{"formula": "Tm2Te", "sg": "No. 194", "xc": "DFT-PBEsol", "remark": "4f moments left out; the magnetic order is undecided", "largest atomic moment [μB]": 0.18, "magnetisation [T]": 0.13, "size of the spin polarisation at Fermi level [%]": 21, "lead of parallel spins over the best other order [meV per magnetic atom]": 2}
{"formula": "Sc7As3S6", "sg": "No. 162", "xc": "r²SCAN+rVV10", "volume [Å³/atom]": 20.9}
{"formula": "TiIn2C", "sg": "No. 129", "xc": "DFT-r2SCAN", "density [g/cm³]": 6.50, "energy above competing phases [meV/atom]": 146, "cohesive energy [eV/atom]": 4.62, "states at Fermi level [per eV per atom]": 0.26}
{"formula": "Mg3MoN4", "sg": "No. 187", "xc": "DFT-r2SCAN", "density [g/cm³]": 4.79, "energy above competing phases [meV/atom]": 364, "cohesive energy [eV/atom]": 4.38}
{"formula": "TiTa2VCr5", "sg": "No. 166", "xc": "DFT-r2SCAN", "formation energy [eV/atom]": 0.02}
{"formula": "Fe3TeI5", "sg": "Cm", "xc": "r²SCAN+U+rVV10", "shear modulus [GPa]": 10, "Young's modulus [GPa]": 25}
{"formula": "nickel monoxide", "sg": "No. 194", "case": "(20-21) surface", "xc": "r²SCAN+U", "remark": "may be polar", "surface energy [J/m2]": 1.78}
{"formula": "WFeSi2", "sg": "No. 129", "xc": "DFT-r2SCAN", "magnetic moment [μB/atom]": 0.00}
{"formula": "MoMnRu6", "sg": "No. 187", "case": "(0001) surface", "xc": "r²SCAN+rVV10", "surface energy [J/m2]": 2.86}
{"formula": "NiPd5In2", "sg": "No. 107", "xc": "PBEsol+DMFT at 600 K with a fixed double counting", "magnetic ions' share of the states at the poorer edge of the gap by DMFT, taken as 0 if there is no gap or a wide band sets it [%]": 0.00}
{"formula": "Mo2CoAs3", "sg": "No. 62", "xc": "a learned potential, on a structure that the potential relaxed and DFT didn't", "volume by a learned potential, on a structure that it relaxed and DFT didn't [Å³ per atom]": 15.22, "formation energy by a learned potential, on a structure that it relaxed and DFT didn't [eV per atom]": -0.287, "energy above rivals by a learned potential, on a structure that it relaxed and DFT didn't [meV per atom]": 44}
{"formula": "La3Ru", "sg": "No. 62", "xc": "DFT-r2SCAN", "density [g/cm³]": 6.90, "energy above competing phases [meV/atom]": 25, "cohesive energy [eV/atom]": 4.77, "states at Fermi level [per eV per atom]": 1.04}